Within r²SCAN, tetragonal Nb4NiSi (P4/mcc, no. 124) is found to have an electronic density of states near the Fermi level (within about 0.4 eV) of 0.818 states/eV per atom.
Within GGA-PBEsol, tetragonal TiTaNbCo9 (P4mm, no. 99) (ε_biax = -1% in the (001) plane) is found to have an electronic density of states near the Fermi level (within about 0.4 eV) of 1.151 states/eV per atom.